Computed values

- NbC2 (P6/mmm), on the lattice of NbB2: MS-B86bl density of states within about 0.2 eV of the Fermi level 0.498 states/eV per atom, mean Fermi velocity 7.752 10⁵ m/s
- Al3S4 (Fd-3m): DFT-LDA energy of formation -1.10 eV/atom